1. Al3Hf (I4/mmm, #139), D0_22 structure, 0.2 at.% excess Al: r2SCAN + transition-state theory with r2SCAN vibrations (remark: this method missed its lab check on diffusion in compounds; a lower path may exist) Arrhenius activation energy of the c-axis mass-transport diffusion coefficient of complete formula units (not a tracer coefficient) at 300 °C 4.92 eV, log10 of the mass-transport (not tracer) diffusion coefficient of whole formula units in cm²/s at 100 °C along the c axis -67.5, log10 of the mass-transport (not tracer) diffusion coefficient of whole formula units in cm²/s at 300 °C along the c axis -44.4, log10 of the mass-transport (not tracer) diffusion coefficient of whole formula units in cm²/s at 400 °C along the c axis -37.9, pre-exponential factor of the net-transport (non-tracer) diffusion coefficient of whole formula units along the c axis 0.08 cm²/s, activation volume of the effective mass-transport diffusion coefficient of complete formula units, non-tracer, ∥ c 1.17 atomic volumes